| crystal | case | functional | remark | result |
|---|---|---|---|---|
| I atom transfer from adsorbed Al(CH3)2I to the Al-terminated Al3Ti(110) surface, leaving Al(CH3)2* | - | harmonic transition-state theory on optB88-vdW//rev-vdW-DF2 | the same calculation in rev-vdW-DF2 missed its lab check on barriers; no saddle, as the path falls straight to the products; further bonds break past the saddle | log10 kb (s⁻¹ per site, unit coverages) at 300 °C 10.9; log10 of the fraction of gas-phase collisions with the surface that lead to reaction at 300 °C 0.0 |
| MoO2* → MoO* + O* on Mo(321) precovered with 16.2 Si/nm² | cell cross-section 1.11 nm^2 | harmonic transition-state theory on optB88-vdW//rev-vdW-DF2 | the same calculation in rev-vdW-DF2 missed its lab check on clean surfaces' barriers; the barrier may be far too high, as the path may not begin at the reactant's lowest pose; the saddle has no imaginary mode on a rigid slab | log10 kb (s⁻¹ per site, unit coverages) at 300 °C -0.3 |
| reaction Al(acac)Cl2* → AlCl2* + acac* on Al-terminated θ-CuAl2(001) | acac: acetylacetonate | harmonic transition-state theory on rev-vdW-DF2 | this method missed its lab check on barriers; the surface itself rearranges; DFT didn't follow the whole path | log10 kb (s⁻¹ per site, unit coverages) at 300 °C 7.0 |
| loss of one H atom from adsorbed SiH2N(CH3)2 to the W(110) surface, leaving SiHN(CH3)2* and H* | - | harmonic transition-state theory on RPBE//rev-vdW-DF2 | - | log10 kb (s⁻¹ per site, unit coverages) at 300 °C 10.6 |
| the reaction SiI2N(C(CH3)(NCH3))(CH3)* → SiIN(C(CH3)(NCH3))(CH3)* + I* on Ni-terminated δ-Ni2Si(100) (axes b < a < c) | - | harmonic transition-state theory on RPBE//rev-vdW-DF2 | an adsorbate has partly split | log10 kb (s⁻¹ per site, unit coverages) at 300 °C 2.3 |
| Si3H8(a) → SiH3SiH2SiH2(a) + H(a) on Si-terminated t-MoSi2(112) predosed to a coverage of 12.1 O atoms/nm² | cell cross-section 1.24 nm^2 | harmonic transition-state theory on RPBE//rev-vdW-DF2 | the surface itself rearranges; the layer has a lower arrangement that the search missed; may include a further rebuilding of the surface; the saddle is mainly another motion than the bond's breaking | log10 kb (s⁻¹ per site, unit coverages) at 300 °C 3.2 |
| CH2CHCCH* ⟶ CH2CHCC* + H* at the Si-terminated (011) facet of PtSi (lattice constants b < a < c) | - | harmonic transition-state theory on RPBE//rev-vdW-DF2 | the surface itself rearranges | log10 kb (s⁻¹ per site, unit coverages) at 300 °C 2.5 |
| the reaction cyclo[CCCHCHCH]* → CCHCHCHC* on Si-terminated TaSi2(10-12) | - | harmonic transition-state theory on RPBE//rev-vdW-DF2 | - | log10(k_rev/s⁻¹) at 300 °C 5.8 |
| loss of one H atom from adsorbed AlHF to the Ru(0001) surface, leaving AlF* and H* | - | harmonic transition-state theory on optB88-vdW//rev-vdW-DF2 | the same calculation in rev-vdW-DF2 missed its lab check on barriers | log10 kb (s⁻¹ per site, unit coverages) at 300 °C 12.5 |
| the reaction SiH2CH2CHCH2* → SiHCH2CHCH2* + H* on Co/Si-terminated CoSi2(110) | - | harmonic transition-state theory on rev-vdW-DF2 | this method missed its lab check on barriers; the surface itself rearranges | log10 kb (s⁻¹ per site, unit coverages) at 300 °C 10.9 |
| CH3CH(CH2)CH3 detachment step on Al–Ni-terminated NiAl(110) (Al(CH3CH(CH2)CH3)2(acac)* → Al(CH3CH(CH2)CH3)(acac)* + CH3CH(CH2)CH3*) | acac: acetylacetonate | harmonic transition-state theory on RPBE//rev-vdW-DF2 | - | log10 kb (s⁻¹ per site, unit coverages) at 300 °C -3.2; log10 of the fraction of gas-phase collisions with the surface that lead to reaction at 300 °C -25.9 |
| *Ta(CH3)3Cl2 + *AlH(CH3)2 → *Ta(CH3)3Cl + *AlH(CH3)2Cl on Al-terminated Al3Ta(110) | - | harmonic transition-state theory on optB88-vdW//rev-vdW-DF2 | the same calculation in rev-vdW-DF2 missed its lab check on barriers; DFT didn't follow the whole path | log10 kb (s⁻¹ per site, unit coverages) at 300 °C -4.4 |